amorphous In-Ga-Zn oxide (In:Ga:Zn = 4:1:1), O atom (neighbours Ga at 1.85 Å (which has 4 O), Zn at 1.92 Å (5 O), In at 2.17 Å (6 O)), defect-free, quenched sample 6 | r2SCAN (remark: not checked against measurements; a learned potential made the glass) | initial-state O 1s core-level binding energy shift relative to the O average in the defect-free film: 0.25 eV
amorphous gallium zinc oxide with an atomic Ga:Zn ratio of 1:1, O atom (bonded to 2 Ga and 1 Zn; 3.31 Å from the defect) at an O vacancy holding one H (charge +1; as H on metal; the missing O was bonded to 2 Ga and 1 Zn; nearest metals Ga at 1.5 Å, Ga at 2.1 Å, Zn at 2.3 Å, Ga at 3.3 Å and Ga at 3.4 Å) | r2SCAN (remark: not checked against measurements; a learned potential made the glass; without the cell's charged background, about 0.2 eV higher per unit of positive charge; with the core hole its sign may differ) | initial-state O 1s core-level binding energy shift relative to the O average in the defect-free film: 0.23 eV | initial-state chemical shift of the O 1s XPS binding energy from the same atom's defect-free value: 0.11 eV
amorphous Ga-Zn oxide (Ga:Zn = 5:1), O atom (bonded to 2 Ga and 1 Zn; 3.79 Å from the defect) at interstitial H (charge -1; as H on metal; nearest metals Ga at 1.6 Å, Ga at 1.6 Å, Ga at 2.9 Å, Ga at 3.0 Å and Ga at 3.3 Å) | r2SCAN (remark: not checked against measurements; a learned potential made the glass; usually not the lowest form at this charge; without the cell's charged background, about 0.2 eV higher per unit of positive charge; with the core hole its sign may differ) | initial-state O 1s core-level binding energy shift relative to the O average in the defect-free film: -0.09 eV | initial-state chemical shift of the O 1s XPS binding energy from the same atom's defect-free value: -0.06 eV
amorphous In-Ga-Zn oxide (In:Ga:Zn = 1:3:6), O atom (of a hydroxyl; neighbours Zn at 2.01 Å (which has 5 O), Ga at 2.06 Å (6 O); H at 0.967 Å; 0.97 Å from the defect) at interstitial H (charge -1; as a hydroxyl; nearest metals Zn at 2.5 Å, Ga at 2.5 Å, Zn at 2.5 Å, Ga at 2.7 Å and Zn at 3.0 Å) | r2SCAN (remark: not checked against measurements; a learned potential made the glass; metals trap two of the electrons, and in HSE06 such forms are almost never as stable as charge +1; includes a lasting rearrangement of the glass; without the cell's charged background, about 0.2 eV higher per unit of positive charge; with the core hole its sign may differ) | initial-state O 1s core-level binding energy shift relative to the O average in the defect-free film: -0.05 eV | initial-state chemical shift of the O 1s XPS binding energy from the same atom's defect-free value: 0.29 eV
amorphous indium gallium oxide with an atomic In:Ga ratio of 2:1, O atom (bonded to 2 In and 1 Ga; 3.13 Å from the defect) at an O vacancy (charge +2; the missing O was bonded to 3 Ga; nearest metals Ga at 2.2 Å, Ga at 2.5 Å, Ga at 2.6 Å, Ga at 2.8 Å and Ga at 3.1 Å) | r2SCAN (remark: not checked against measurements; a learned potential made the glass; the structure isn't a minimum in HSE06; without the cell's charged background, about 0.2 eV higher per unit of positive charge; with the core hole its sign may differ) | initial-state O 1s core-level binding energy shift relative to the O average in the defect-free film: -0.19 eV | initial-state chemical shift of the O 1s XPS binding energy from the same atom's defect-free value: 0.21 eV
amorphous indium gallium zinc oxide with an atomic ratio of In:Ga:Zn = 2:1:1, O atom (neighbours Ga at 1.83 Å (which has 4 O), Zn at 1.94 Å (4 O), In at 2.11 Å (5 O); 3.02 Å from the defect) at an O vacancy (charge +2; the missing O was bonded to 1 In, 2 Ga and 1 Zn; nearest metals Ga at 2.1 Å, Ga at 2.3 Å, In at 2.7 Å, Ga at 3.0 Å and Zn at 3.0 Å) | r2SCAN (remark: not checked against measurements; a learned potential made the glass; includes a lasting rearrangement of the glass; without the cell's charged background, about 0.2 eV higher per unit of positive charge; with the core hole its sign may differ) | initial-state O 1s core-level binding energy shift relative to the O average in the defect-free film: 0.16 eV | initial-state chemical shift of the O 1s XPS binding energy from the same atom's defect-free value: 0.43 eV
amorphous indium zinc oxide with an atomic In:Zn ratio of 1:3, O atom (bonded to 4 Zn; 3.40 Å from the defect) at an O vacancy (charge 0; the missing O was bonded to 2 In and 2 Zn; nearest metals Zn at 1.8 Å, In at 2.2 Å, In at 2.2 Å, Zn at 2.4 Å and Zn at 3.1 Å) | r2SCAN (remark: not checked against measurements; a learned potential made the glass; it may ionize in a larger cell; with the core hole its sign may differ) | initial-state O 1s core-level binding energy shift relative to the O average in the defect-free film: 0.07 eV | initial-state chemical shift of the O 1s XPS binding energy from the same atom's defect-free value: -0.01 eV
amorphous indium gallium zinc oxide with an atomic ratio of In:Ga:Zn = 3:2:1, O atom (bonded to 3 In and 1 Ga; 2.96 Å from the defect) at an O vacancy holding one H (charge -1; as H on metal; the missing O was bonded to 1 In, 1 Ga and 1 Zn; nearest metals In at 1.7 Å, Ga at 1.8 Å, Ga at 2.7 Å, Ga at 3.1 Å and In at 3.7 Å) | r2SCAN (remark: not checked against measurements; a learned potential made the glass; metals trap two of the electrons, and in HSE06 such forms are almost never as stable as charge +1; includes a lasting rearrangement of the glass; without the cell's charged background, about 0.2 eV higher per unit of positive charge; with the core hole its sign may differ) | initial-state O 1s core-level binding energy shift relative to the O average in the defect-free film: 0.29 eV | initial-state chemical shift of the O 1s XPS binding energy from the same atom's defect-free value: -0.25 eV